Computed values

Formula	Case	Functional	Remark	Coverage-induced change in adsorption energy from the clean surface (positive if weaker) [eV]
Ir(CH2CHCHCH2)Cp adsorbed on Ir(111) precovered with 5.6 NH per nm²	supercell area of 1.61 nm²	RPBE//rev-vdW-DF2	the same calculation in rev-vdW-DF2 missed its lab check on clean surfaces; the layer has a lower arrangement that the search missed; the search may have missed a lower arrangement of the layer; it binds differently on the clean surface	-0.18
HCOO on Ru(0001) + 1.3 chd/nm² precoverage	1.59 nm² cell, chd: 1,3-cyclohexadiene	r²SCAN+rVV10//rev-vdW-DF2	the same calculation in rev-vdW-DF2 missed its lab check on clean surfaces; the search may have missed a lower arrangement of the layer; the clean surface's cell may differ in width	-0.11
CH2OH on (CH3)3CN-precovered Mo(110) (2.9 (CH3)3CN/nm²)	supercell area of 1.75 nm²	optB88-vdW//rev-vdW-DF2	the same calculation in rev-vdW-DF2 missed its lab check on clean surfaces; the clean surface's cell may differ in width	0.25